monoclinic CdZn3S3Se (Cm, #8) by DFT (r2SCAN) -> calculated band-gap energy 2.08 eV
(11-20)-oriented trigonal CrWCN surface (P3m1, #156), film thickness 7.0 Å by optB86b-vdW -> calculated band-gap energy 0.00 eV
(0 1 0)-oriented orthorhombic Mn2ZrWO8 surface (Cmmm, #65), film thickness 10.5 Å by HSEsol (remark: not the ground state) -> calculated band-gap energy 2.36 eV
orthorhombic MoBiO4 (Pnc2, #30) by DFT (PBEsol) -> calculated band-gap energy 0.00 eV
monoclinic Ge2Sn3C3 (Pm, #6) by DFT (r2SCAN) -> calculated band-gap energy 0.00 eV
orthorhombic ZrSe5 (Cmcm, #63), 2D slab, layer count 2 by vdW-DF2 -> calculated band-gap energy 0.00 eV
rhombohedral Pb2HfZrO6 (R-3, #148) by hybrid DFT (HSE06) -> calculated band-gap energy 3.83 eV
(1 0 0)-oriented tetragonal Rb4OBr2 surface (I4/mmm, #139), film thickness 8.1 Å by hybrid DFT (HSE06) -> calculated band-gap energy 1.48 eV